First-principles data

| compound | symmetry | system | theory | remark | result |
|---|---|---|---|---|---|
| Si(001)-2×1 with all other surface sites capped by H | - | band of the antisymmetric Si-H stretch of SiH2 bonded to Cl and Sn (one mode per cell) at the reacting site after the step SiH2Cl2(g) → SiH2Cl* + Cl* (at the two atoms of one dimer (bare Si and bare Sn)), 2.4 nm² cell | rev-vdW-DF2 | the product may have lower forms | wave number (harmonic) 2153 cm⁻¹ |
| AlN(0001) with 75% of the surface Al atoms bearing NH2 and 25% bearing NH3 | - | tricarbonyl(cycloheptatriene)molybdenum adsorbed, 1.00 nm² cell | rev-vdW-DF2//r2SCAN+rVV10 | not checked against measurements; the polar slab has an unscreened field | energy of molecular adsorption, with negative values meaning bound -0.60 eV |
| Rh | Fm-3m | free-standing 0.94 nm thick (110) film, 7 atomic layers, 300 K, current along [001] | PBEsol + non-self-consistent spin-orbit coupling on rescaled r2SCAN geometries | not checked against measurements; functionals differ widely on its moments | ballistic conductance per unit width at E − EF = -0.2 eV 16.2 G₀/nm; ballistic conductance per unit width at E − EF = -0.1 eV 17.7 G₀/nm; ballistic conductance per unit width at E − EF = +0.1 eV 17.1 G₀/nm; ballistic conductance per unit width at E − EF = +0.2 eV 16.4 G₀/nm |
| wurtzite-type AlN with antimony substituted on 4.17% of the cation sites | - | stress-free, one quasi-random Al46Sb2N48 cell, single domain | DFT (PBEsol) | not checked against measurements | stiffness tensor element c11 355 GPa; stiffness tensor element c12 132 GPa; stiffness tensor element c13 103 GPa; stiffness tensor element c33 338 GPa; stiffness tensor element c44 94 GPa |